With GGA-PBEsol, we obtain for Rb2KAt3 in P-3m1 a lowest optical phonon at the zone centre (negative if imaginary) of 31.04 cm⁻¹.
With SevenNet-l3i5 (machine-learned potential), we obtain for RhPdNiAl in F-43m a lowest optical phonon at the zone centre (negative if imaginary) of 151.7 cm⁻¹.
With GGA-PBEsol, we obtain for Ca3PdAl3Ge2 in P-62m a lowest optical phonon at the zone centre (negative if imaginary) of 108.5 cm⁻¹.
Calculations on orthorhombic Nb₃W₃Mo₂ in Immm with GGA-PBEsol yield a lowest optical phonon at the zone centre (negative if imaginary) of 125.9 cm⁻¹.
Calculations on monoclinic InGa₄Al in C2/m with GGA-PBEsol yield a lowest optical phonon at the zone centre (negative if imaginary) of 56.08 cm⁻¹.
Calculations on orthorhombic TaW₅Mo in Fmm2 with MACE-MPA-0 (machine-learned potential) yield a lowest optical phonon at the zone centre (negative if imaginary) of 52.47 cm⁻¹.
With PET-OMat-S+D3(BJ) (machine-learned potential), we obtain for RbKAuAs in Ama2 a lowest optical phonon at the zone centre (negative if imaginary) of 45.33 cm⁻¹.
Calculations on tetragonal Sr₄SbTe₂Cl in I4/mmm with SevenNet-0 (machine-learned potential) yield a lowest optical phonon at the zone centre (negative if imaginary) of -43.18 cm⁻¹.
Calculations on tetragonal Mn₄FePtNi₄ in P4/m with r²SCAN yield a lowest optical phonon at the zone centre (negative if imaginary) of 91.04 cm⁻¹.
With GGA-PBEsol, we obtain for orthorhombic Ge₅Si₃C₂ in Imm2 a lowest optical phonon at the zone centre (negative if imaginary) of 61.59 cm⁻¹.
With PET-OMAD-S (machine-learned potential), we obtain for tetragonal TaNb₄Ga₃ in I4/mcm a lowest optical phonon at the zone centre (negative if imaginary) of 69.74 cm⁻¹.
Calculations on tetragonal Cs₂CuAuI₆ in I4/mmm with PET-OMat-S+D3(BJ) (machine-learned potential) yield a lowest optical phonon at the zone centre (negative if imaginary) of 17.01 cm⁻¹.